{"compound": "Ca1 P2 Sn1 Sr1", "space_group": "Cmc2_1, orthorhombic", "method": "PBEsol", "ΔEf [eV per atom]": -0.8}
{"compound": "Ag1 Hg2 Mg1 Te4", "space_group": "Ama2, orthorhombic", "method": "PBEsol", "ΔEf [eV per atom]": -0.2}